First-principles data

triclinic Sm4Cd2PdPtO12 (P-1) / the study of doping limits (r2SCAN, against HSE06's band edges) / lowest Fermi level attainable by p-type doping, referenced to the VBM: 0.72 eV / n-type pinning energy below the CBM: 1.02 eV / lower of the n-type and p-type doping limits: 0.72 eV
hexagonal Ta3C2N (P6_3/mmc) / DFT-r2SCAN / density: 14.62 g/cm^3 / E_hull (compound itself excluded from the hull): 19 meV atom⁻¹ / cohesive energy (E_coh): 8.21 eV atom⁻¹ / DOS at EF: 0.14 per eV per atom
NaNbN2 (I-42d) / DFT-r2SCAN / magnetic moment per atom: 0.00 μB per atom
orthorhombic Ni3Si2 (Pmma) / DFT-r2SCAN / magnetic moment per atom: 0.00 μB per atom